Calculated properties

Crystal, Symmetry, Case, Method, Remark, Result
W3Ag, Pm-3m, "Nb substituting for W, 1 in 24", HSE12s, -, density of states within about 0.4 eV of the Fermi energy 0.467 states/eV per atom
AlB2-type HfB₂, -, "Bᵢ⁰ defect, 24-atom supercell", DFT-r2SCAN, -, greatest distance moved by any host atom 0.701 Å
InGa3Se3S, -, "neutral Se vacancy (next to 3 Ga) in a sheet, 48-atom cell, from the pure elements", optB88-vdW, doubtful: it includes the strain energy of another functional's geometry, formation energy 2.60 eV
KLi2As, Pmmn, -, DFT-HSE06, -, calculated electronic band gap 1.36 eV
La2ZnN2, I4/mmm, "Ga substituting for Zn, 1 in 5", DFT-r2SCAN, -, density of states within about 0.4 eV of the Fermi energy 0.243 states/eV per atom
GeTe₂, I-42d, "B_Ge defect, 1 out of 16", DFT-PBEsol, -, average of the 4 shortest interatomic distances from the doping site 2.265 Å
BaAl₂S₄, -, "slab model of the (100) surface, roughly 8 angstroms thick, using the ordered phase's crystallographic axes, outermost sulfur atoms replaced by selenium", HISS, -, conduction band minimum below the vacuum level 2.57 eV
MoCo₃Si₅(11-20) surface, P3m1, 3.8 Å slab, DFT-PBEsol, -, work function Φ 4.76 eV